{"formula": "Mg3ZnTe4", "sg": "P-4m2, No. 115", "xc": "DFT-LDA", "density [g/cm³]": 4.332, "mean distance to the nearest neighbour [Å]": 2.709, "lattice constant a [Å]": 4.424, "lattice constant c [Å]": 12.71, "mean distance from the Zn site to its 4 nearest neighbours [Å]": 2.636}
{"formula": "MgGeO2", "sg": "P4mm, No. 99", "xc": "rev-vdW-DF2", "density [g/cm³]": 3.491, "mean distance to the nearest neighbour [Å]": 2.037, "lattice constant a [Å]": 3.871, "lattice constant c [Å]": 12.28, "mean distance from the Ge site to its 4 nearest neighbours [Å]": 2.148}
{"formula": "HfV3Se8", "sg": "P1, No. 1", "xc": "GGA-PBEsol", "density [g/cm³]": 6.665, "mean distance to the nearest neighbour [Å]": 2.494, "lattice constant a [Å]": 6.089, "lattice constant b [Å]": 6.214, "lattice constant c [Å]": 6.425, "mean distance from the V site to its 7 nearest neighbours [Å]": 2.560}
{"formula": "BeZn3Te4", "sg": "R3m, No. 160", "xc": "GGA-PBEsol", "density [g/cm³]": 5.607, "mean distance to the nearest neighbour [Å]": 2.551, "lattice constant a [Å]": 4.214, "lattice constant c [Å]": 41.35, "mean distance from the Te site to its 4 nearest neighbours [Å]": 2.583}
{"formula": "Nd2VCrO6", "sg": "P4/mmm, No. 123", "xc": "GGA-PBE", "density [g/cm³]": 7.023, "mean distance to the nearest neighbour [Å]": 2.081, "lattice constant a [Å]": 3.870, "lattice constant c [Å]": 7.696, "mean distance from the Nd site to its 12 nearest neighbours [Å]": 2.732}
{"formula": "HfV2W3", "sg": "Cmmm, No. 65", "xc": "DFT-LDA", "density [g/cm³]": 15.22, "mean distance to the nearest neighbour [Å]": 2.590, "lattice constant a [Å]": 3.091, "lattice constant b [Å]": 4.515, "lattice constant c [Å]": 13.00, "mean distance from the Hf site to its 14 nearest neighbours [Å]": 2.981}
{"formula": "HfGeSi2O8", "sg": "I-4m2", "xc": "GGA-PBE", "density [g/cm³]": 5.769, "mean distance to the nearest neighbour [Å]": 1.710, "lattice constant a [Å]": 6.445, "lattice constant c [Å]": 6.032, "mean distance from the Ge site to its 8 nearest neighbours [Å]": 2.136}
{"formula": "Pb3HfZr2S9", "sg": "Cmmm", "xc": "r2SCAN meta-GGA", "density [g/cm³]": 5.580, "mean distance to the nearest neighbour [Å]": 2.574, "lattice constant a [Å]": 7.017, "lattice constant b [Å]": 21.89, "lattice constant c [Å]": 4.926, "mean distance from the Zr site to its 6 nearest neighbours [Å]": 2.528}
{"formula": "D019 Fe3Sn", "case": "spins alternating (0001) planes", "xc": "GGA-PBE", "density [g/cm³]": 8.624, "mean distance to the nearest neighbour [Å]": 2.513}
{"formula": "YGa2AlAs4", "sg": "Pm, No. 6", "xc": "GGA-PBEsol", "density [g/cm³]": 4.556, "mean distance to the nearest neighbour [Å]": 2.483, "lattice constant a [Å]": 6.746, "lattice constant b [Å]": 4.086, "lattice constant c [Å]": 7.339, "β of the conventional cell [°]": 90.64}
{"formula": "PtMoS4", "sg": "P-6m2, No. 187", "xc": "PBE+D3(BJ)", "density [g/cm³]": 6.465, "mean distance to the nearest neighbour [Å]": 2.419, "lattice constant a [Å]": 3.246, "lattice constant c [Å]": 11.80, "mean distance from the Pt site to its 6 nearest neighbours [Å]": 2.414}
{"formula": "Al3NAs2", "sg": "Imm2, No. 44", "xc": "GGA-PBEsol", "density [g/cm³]": 3.814, "mean distance to the nearest neighbour [Å]": 2.097, "lattice constant a [Å]": 3.690, "lattice constant b [Å]": 11.24, "lattice constant c [Å]": 5.136, "mean distance from the N site to its 4 nearest neighbours [Å]": 1.981}